First-principles data

Within PET-OMat-S (machine-learned potential), rhombohedral BaTiO3 (R3m) (+1% biaxial strain in the (10-10) plane) is found to have an energy relative to the unstrained structure of 0.884 meV/atom and an average in-plane normal stress (+ tensile, − compressive) of 0.971 GPa.

Ba1 Ca1 Mg1 (I4mm, #107) (cell parameters taken from BaCaZn) was studied in PBEsol+SOC, where its density of states within about 0.2 eV of the Fermi energy equals 1.095 states/eV per atom and its mean carrier speed at the Fermi energy equals 3.160 10⁵ m/s.

ordered Ba₀.₅Sr₀.₅S₀.₂₅Se₀.₇₅ (Pmmm, #47) was studied in WC (remark: doubtful: it includes the strain energy of another functional's geometry), where its mixing energy relative to Ba₄SSe₃ and Sr₄SSe₃ in the Pmmm structure equals 23.24 meV/atom.

Within rev-vdW-DF2, MgRhZn (Amm2) (+1% biaxial strain in the (100) plane) is found to have a density of states within about 0.2 eV of the Fermi energy of 0.259 states/eV per atom.